Computed values

gaseous Zr(NiPr2)(OMe)3
functional: PBE0-D3(BJ)
Zr-N bond distance, center to ligand: 2.038 Å
closest Zr-O separation between the central atom and its ligands: 1.925 Å
longest Zr-O bond length, centre to ligand: 1.936 Å
q(Zr) of the central atom, IAO: 1.54 e
q(Zr) of the central atom from Bader analysis: 2.58 e

the intermediate in the aqueous cleavage of the Zr-N bond of Zr(OH)3-NHZr(OH)3 (a cluster model of the oxidised surface of a nitride of Zr) by H3PO4, 3 further explicit waters, etchant at 1 mol/L, a path on which the metal first binds the new group; at this point: with the bond whole and a new group other than water on the metal
functional: B3LYP-D4/C-PCM
Zr–N distance to the leaving group: 2.294 Å

gaseous Zr(NH2)⁻, triplet, anion of: amidozirconium
functional: ωB97X-D3(BJ)
Zr–N distance: 2.078 Å

the product complex of the gas-phase reaction Zr(N(CH3)2)4 + cyclo[NHSiH2NHSiH2] → Zr(cyclo[NSiH2NHSiH2])(N(CH3)2)3 + HN(CH3)2, singlet; second reactant: a molecular model of a silazane ring of two Si; surface modeled: silicon nitride
functional: ωB97X-D3(BJ)
distance between the Zr and N atoms whose bond is broken in the reaction: 2.42 Å
bond order (Mayer) of the Zr–N bond broken on going from reactants to products: 0.33
distance between the H and N atoms whose bond is broken in the reaction: 2.83 Å
bond order (Mayer) of the H–N bond broken on going from reactants to products: 0.00
distance between the Zr and N atoms that become bonded in the reaction: 2.02 Å
Zr-N Mayer bond order (bond formed by the reaction): 1.01

gaseous Zr(NEtMe)2, name: bis(ethylmethylamido)zirconium
functional: ωB97X-D3(BJ)
remark: a ground state's spin is unsure
center–ligand internuclear distance R(Zr–N): 2.011 Å
nitrogen–zirconium–nitrogen angle: 127 °

gaseous Zr(NCO)4, name: tetrakis(isocyanato)zirconium
functional: ωB97X-D3(BJ)
center–ligand internuclear distance R(Zr–N): 2.025 Å
narrowest N–Zr–N angle: 109 °
largest N–Zr–N bond angle: 110 °